- silanol-terminated SiO₂ (α-cristobalite, (101) face) with 4.9 single ≡Si–OH sites per nm², In atom (bonded to 3 Cl, and to O of the surface) of intact adsorbed InCl3, surface coverage 0.61 nm⁻²: r²SCAN+rVV10 minimum In–Cl bond length 2.31 angstrom, largest bond length d(In–Cl) 2.35 angstrom, In–O bond length to the surface 2.21 angstrom, Δz above the uppermost heavy atom of the adsorbate-free surface 2.0 angstrom